Calculated properties

Calculations on Co6NiGe [P-6m2] (-1.5% biaxial strain in the (0001) plane) with PBEsol+DMFT yield a maximum PM-phase persistent d-shell moment of 0.597 μ_B, a largest instantaneous d-electron local moment of 1.532 μ_B and a quasiparticle mass renormalisation of 1.975.
Calculations on MoZr4N4 [I4/m] with PBEsol+DMFT yield a maximum PM-phase persistent d-shell moment of 0.115 μ_B, a largest instantaneous d-electron local moment of 1.728 μ_B and a quasiparticle mass renormalisation of 1.083.
With PBEsol+DMFT, we obtain for CuNi3Fe2 [P4/mmm] (-1.5% biaxial strain in the (110) plane) a maximum PM-phase persistent d-shell moment of 2.068 μ_B and a largest instantaneous d-electron local moment of 2.491 μ_B.
With PBEsol+DMFT, we obtain for VSn4S4Se6 [P3m1] a maximum PM-phase persistent d-shell moment of 1.430 μ_B, a largest instantaneous d-electron local moment of 2.103 μ_B and a quasiparticle mass renormalisation of 2.591.
With PBEsol+DMFT, we obtain for Co4Sc5Ge [P4/mmm] (on the lattice of Sc5Co4Sn) a maximum PM-phase persistent d-shell moment of 0.248 μ_B, a largest instantaneous d-electron local moment of 1.442 μ_B and a quasiparticle mass renormalisation of 1.329.
Calculations on Mn2NdBaO5 [P4/mmm] with PBEsol+DMFT yield a maximum PM-phase persistent d-shell moment of 4.190 μ_B and a largest instantaneous d-electron local moment of 4.286 μ_B.
Calculations on AlNi2Mg [Fm-3m] with PBEsol+DMFT yield a maximum PM-phase persistent d-shell moment of 0.072 μ_B, a largest instantaneous d-electron local moment of 0.914 μ_B and a quasiparticle mass renormalisation of 1.244.
Calculations on In5Au3Ag3Pd [P3m1] with PBEsol+DMFT yield a maximum PM-phase persistent d-shell moment of 0.009 μ_B, a largest instantaneous d-electron local moment of 0.625 μ_B and a quasiparticle mass renormalisation of 1.003.
Calculations on B11 AuTi (-2% biaxial strain in the (001) plane) with PBEsol+DMFT yield a maximum PM-phase persistent d-shell moment of 0.087 μ_B, a largest instantaneous d-electron local moment of 1.653 μ_B and a quasiparticle mass renormalisation of 1.136.
Calculations on MgMn2Cl6 [C2/m] with PBEsol+DMFT (remark: not the ground state) yield a maximum PM-phase persistent d-shell moment of 4.868 μ_B and a largest instantaneous d-electron local moment of 4.881 μ_B.
With PBEsol+DMFT, we obtain for Pd2GeO6 [C2/m] a maximum PM-phase persistent d-shell moment of 0.037 μ_B and a largest instantaneous d-electron local moment of 1.109 μ_B.
Calculations on Ga4Ir3Mn [Im-3m] with PBEsol+DMFT (remark: not the ground state) yield a maximum PM-phase persistent d-shell moment of 1.663 μ_B, a largest instantaneous d-electron local moment of 2.480 μ_B and a quasiparticle mass renormalisation of 2.181.